## freestanding HfO2 membrane with (010) faces and 7 cation layers, derived from the monoclinic P21/c polymorph, bare
r²SCAN+rVV10 results
remark: not checked against measurements; the k-mesh can miss a band edge
electron affinity (from the bulk band edge, mean of both faces): 3.71 eV

## freestanding Hf0.5Zr0.5O2 membrane with (001) faces and 6 cation layers, derived from the polar oIII polymorph (Pca2_1), polar axis c, Hf and Zr in alternate planes, in-plane lattice relaxed, with areas as cut, with 1 × (OH⁻ added on the positive face and H⁺ added on the negative face) per 26 Å² cell
r²SCAN+rVV10 results
remark: not checked against measurements; sensitive to the arrangement of H; the k-mesh can miss a band edge
electron affinity (from the bulk band edge, polarization's positive face): 2.23 eV
electron affinity (from the bulk band edge, polarization's negative face): 2.03 eV

## isolated slab with 6 metal-atom layers built from bulk P42/nmc ZrO2 in the (110) orientation, indexed on a 3.6 × 3.6 × 5.2 Å cell, in-plane lattice relaxed, with areas as cut, bare
r²SCAN+rVV10 results
remark: not checked against measurements; the k-mesh can miss a band edge
electron affinity (from the bulk band edge, mean of both faces): 3.61 eV